Simulation summary

| crystal | symmetry | functional | result |
|---|---|---|---|
| C15H9F3O2 | #4 | r2SCAN+rVV10 | electrons per atom (filled shells, F 2p) 5.3; band centre from the valence band top (filled shells, F 2p) -5.32 eV |
| Sc4SiSb | #11 | r²SCAN | electrons per atom (filled shells, Sb 5p) 4.0; band centre from the Fermi level (filled shells, Sb 5p) -3.47 eV |
| In2NiBiO6 | #146 | r2SCAN+U | electrons per atom (filled shells, Bi 6s) 1.5; band centre from the Fermi level (filled shells, Bi 6s) -9.08 eV; electrons per atom (filled shells, Bi 6p) 1.2; band centre from the Fermi level (filled shells, Bi 6p) -4.77 eV; electrons per atom (filled shells, Ni 3d) 8.2; band centre from the Fermi level (filled shells, Ni 3d) -3.38 eV |
| Ca3Pt4Cd8 | Fm-3m | r²SCAN | electrons per atom (filled shells, Pt 5d) 9.5; band centre from the Fermi level (filled shells, Pt 5d) -2.95 eV; electrons per atom (filled shells, Cd 4d) 10; band centre from the Fermi level (filled shells, Cd 4d) -9.14 eV |
| Cs8AuI3Br4 | R-3m | r2SCAN+rVV10 | electrons per atom (filled shells, Cs 5p) 6.0; band centre from the valence band top (filled shells, Cs 5p) -7.30 eV; electrons per atom (filled shells, Au 5d) 10; band centre from the valence band top (filled shells, Au 5d) -0.86 eV; electrons per atom (filled shells, I 5p) 5.8; band centre from the valence band top (filled shells, I 5p) -0.81 eV |
| Ga6PtBa | #123 | r²SCAN | electrons per atom (filled shells, Ba 5p) 5.9; band centre from the Fermi level (filled shells, Ba 5p) -13.49 eV; electrons per atom (filled shells, Pt 5d) 8.9; band centre from the Fermi level (filled shells, Pt 5d) -3.88 eV; electrons per atom (filled shells, Ga 4s) 1.1; band centre from the Fermi level (filled shells, Ga 4s) -6.51 eV |
| Cs3NpBr6 | P21/c | r2SCAN+U | electrons per atom (filled shells, Cs 5p) 6.0; band centre from the valence band top (filled shells, Cs 5p) -7.99 eV; electrons per atom (filled shells, Np 6d) 1.7; electrons per atom (filled shells, Np 5f) 4.2; band centre from the valence band top (filled shells, Np 5f) -0.31 eV; electrons per atom (filled shells, Br 4p) 5.6 |
| SrF4 | #12 | r²SCAN | electrons per atom (filled shells, F 2p) 5.4; band centre from the valence band top (filled shells, F 2p) -1.74 eV |
| Ru12Sr2P7 | #174 | r²SCAN | electrons per atom (filled shells, Ru 4d) 7.4; band centre from the Fermi level (filled shells, Ru 4d) -2.66 eV; electrons per atom (filled shells, P 3p) 3.4; band centre from the Fermi level (filled shells, P 3p) -5.05 eV |
| SiN2H4F2 | #12 | r2SCAN+rVV10 | electrons per atom (filled shells, F 2p) 5.7; band centre from the valence band top (filled shells, F 2p) -3.57 eV |
| ZnTe | #63 | r2SCAN+rVV10 | electrons per atom (filled shells, Zn 3d) 10; band centre from the Fermi level (filled shells, Zn 3d) -7.42 eV; electrons per atom (filled shells, Te 5s) 1.9; band centre from the Fermi level (filled shells, Te 5s) -11.45 eV; electrons per atom (filled shells, Te 5p) 4.9; band centre from the Fermi level (filled shells, Te 5p) -2.90 eV |
| anti-PbCl2-type Rb2Te | - | r2SCAN+rVV10 | electrons per atom (filled shells, Rb 4p) 6.0; band centre from the valence band top (filled shells, Rb 4p) -11.05 eV; electrons per atom (filled shells, Te 5s) 1.8; band centre from the valence band top (filled shells, Te 5s) -8.72 eV; electrons per atom (filled shells, Te 5p) 5.4; band centre from the valence band top (filled shells, Te 5p) -0.37 eV |
| La6HfO12 | R-3 | r²SCAN | electrons per atom (filled shells, La 5d) 1.1; band centre from the Fermi level (filled shells, La 5d) -1.97 eV; electrons per atom (filled shells, La 4f) 0.2; band centre from the Fermi level (filled shells, La 4f) -1.07 eV; electrons per atom (filled shells, Hf 5d) 1.7; band centre from the Fermi level (filled shells, Hf 5d) -2.28 eV |
| PdCoCuS4 | #74 | r²SCAN | electrons per atom (filled shells, Cu 3d) 9.6; band centre from the Fermi level (filled shells, Cu 3d) -2.56 eV; electrons per atom (filled shells, Pd 4d) 8.5; band centre from the Fermi level (filled shells, Pd 4d) -4.47 eV; electrons per atom (filled shells, Co 3d) 7.6; band centre from the Fermi level (filled shells, Co 3d) -2.09 eV |
| SnAg2Cs2S4 | #132 | r2SCAN+rVV10 | electrons per atom (filled shells, Sn 5p) 2.1; electrons per atom (filled shells, S 3p) 4.9; band centre from the valence band top (filled shells, S 3p) -2.29 eV |
| Sc4Ni2PtAu | R-3m | r²SCAN | electrons per atom (filled shells, Sc 3d) 1.9; band centre from the Fermi level (filled shells, Sc 3d) -2.44 eV; electrons per atom (filled shells, Ni 3d) 8.9; band centre from the Fermi level (filled shells, Ni 3d) -1.88 eV; electrons per atom (filled shells, Pt 5d) 8.9; band centre from the Fermi level (filled shells, Pt 5d) -4.16 eV |